Crystal  System  Functional  Remark  Infrared intensity (per cell, field normal to the surface) [km/mol]
hydroxylated α-cristobalite SiO2(101) (single silanols, 4.9 OH/nm²)  band of the antisymmetric Si-O stretch of O bonded to Mg and two Si (mixed with the bend of OH bonded to Si; 2 modes per cell) at the reacting site before the step Mg-O-H* + Hf(NMe2)4 → Mg-O-Hf(NMe2)3* + HNMe2 (earlier: MgCp2 binds at O-H and loses Cp as CpH, then H2O replaces the grafted group's Cp with OH, releasing CpH), 1.6 nm² per periodic cell  r2SCAN+rVV10  not checked against measurements; other bonds also changed, which the equation doesn't show  30